Simulation summary

Q: What does r2SCAN meta-GGA give for KInGe2O6 in C2/c?
A: The ΔE_hull is 0.0 meV/atom, the atomization energy per atom is 4.72 eV per atom and the D_calc is 4.89 g/cm³.

Q: What does r2SCAN meta-GGA give for Pt5Al in C2/m, #12?
A: The ratio of absorption cross-section to particle volume for a small sphere suspended in water at wavelengths of 400 to 700 nm is 15 μm²/μm³ and the ratio of absorption cross-section to particle volume for a small sphere suspended in water at wavelengths of 700 to 1350 nm is 3.2 μm²/μm³.

Task: estimate the r2SCAN meta-GGA result for Hf5PdZn4 in P4/mmm, #123.
Answer: ΔHf -0.30 eV per atom

Task: estimate the r2SCAN meta-GGA result for Ac2PH2I in P-3m1, #164.
Answer: n-type DOS effective mass 1.8 mₑ, effective density of states in the conduction band at room temperature 5.9e+19 per cm³, CB1–CB2 separation 1.55 eV, effective mass of holes 0.55 mₑ, density of states effective mass of holes 1.3 mₑ and effective density of states in the valence band at room temperature 3.9e+19 per cm³

Task: estimate the r2SCAN meta-GGA result for LaYNi in P21/m.
Answer: Vzz at the Ni nucleus 4.76 ×10²¹ V/m², EFG asymmetry parameter η at the Ni site 0.19, magnitude of the Ni quadrupole coupling constant 18.6 MHz and position of the highest-frequency peak in the nickel NQR spectrum 9.38 MHz

Q: What does r2SCAN meta-GGA give for Ca2Pd2Au in C2/c, #15?
A: The CIELAB lightness L* is 76, the a* value is 4, the b* is 2 and the CIELAB chroma is 4.

Q: What does r²SCAN+rVV10 give for C24H26Cd2N4O10 in P-1, #2?
A: The cell volume per atom is 9.4 Å³/atom.

Q: What does r2SCAN meta-GGA give for Sr2Pt8P in Amm2, #38?
A: The mean Bader basin volume V_Bader of Sr is 16.6 Å³, the mean Bader basin volume V_Bader of Pt is 19.8 Å³ and the mean Bader basin volume V_Bader of P is 13.1 Å³.

Q: What does r²SCAN shifted to the HSE06 gap give for Rb2SrP2O7 in C2/c, #15?
A: The photon energy hν at the 1 per micron onset of direct absorption is 7.76 eV, the calculated absorption onset energy minus bandgap is 1.17 eV, the photon energy hν at the 10 per micron onset of direct absorption is 8.61 eV, the direct absorption coefficient at 589 nm is 0.00 per μm and the η_max of an ideal 0.5 μm thick solar cell (direct transitions only) is 0.0 %.

Q: What does r2SCAN meta-GGA give for Sr3Ta2O2N4 in I4/mmm?
A: The Sr 4d PDOS at EF (states/eV/Sr atom) is 0.11, the Ta 5d PDOS at EF (states/eV/Ta atom) is 0.098, the O 2p PDOS at EF (states/eV/O atom) is 0.029 and the N 2p PDOS at EF (states/eV/N atom) is 0.16.

Task: estimate the r2SCAN meta-GGA result for HfPdPtAl in F-43m, #216.
Answer: imaginary part of the interband dielectric function at 3 eV 6.8 and imaginary part of the interband dielectric function at 5 eV 11

Q: What does r2SCAN meta-GGA give for YMg2Ga4 in C2/c, #15?
A: The average interband ε₂ between 800 and 2500 nm is 38.